DFT results

## reaction Ir(acac)3* + O* → Ir(CH3C(O)CC(CH3)O)(acac)2* + OH* on Ir(211) precovered with 5.5 O per nm², 1.82 nm² cell, acac: acetylacetonate
optB88-vdW//rev-vdW-DF2 results
remark: the same calculation in rev-vdW-DF2 missed its lab check on clean surfaces' barriers; the layer rearranges into a higher form than its reference, and a lower one may exist; the search may have missed a lower arrangement of the layer; the clean surface's cell may differ in width
energy of the transition state less that on the clean surface, both relative to the gas: 1.85 eV

## reaction Rh(C2H4)2(acac)* → Rh(C2H4)2* + acac* on Rh(111) precovered with 10.2 O per nm², 1.57 nm² cell, acac: acetylacetonate
RPBE//rev-vdW-DF2 results
remark: it binds differently on the clean surface
energy of the transition state less that on the clean surface, both relative to the gas: 1.46 eV